Calculated properties

* Y₅AgSn₃ [No. 193]: r2SCAN mean atomic volume 26.9 Å3/atom
* ZrTaC₂ [No. 166]: r2SCAN mean atomic volume 12.0 Å3/atom
* NbRuBi [No. 216]: r2SCAN+rVV10 mean atomic volume 20.4 Å3/atom
* RbCoO2 [I-42d]: r2SCAN+U mean atomic volume 16.1 Å3/atom
* CeCo₂GeSi [No. 107]: r2SCAN mean atomic volume 15.9 Å3/atom
* Mg5Ni3Si4 [Pm]: LDA mean atomic volume 14.7 Å3/atom
* ZnP₂H₂ [No. 1]: r2SCAN mean atomic volume 15.0 Å3/atom
* KNa₂PO₄ [No. 121]: r2SCAN mean atomic volume 13.8 Å3/atom